Computed values

ordered AlTe0.5Se0.5 in R3m, two-dimensional structure, 4 ML
functional: HSE06@PBE
remark: doubtful
ionisation energy: 5.61 eV

Bi2LaO4Cl in P4/mmm, neutral point defect La_{Bi}, 32-atom simulation cell, with respect to the elemental phases
functional: SevenNet-l3i5 (machine-learned potential)
energy of formation: -5.59 eV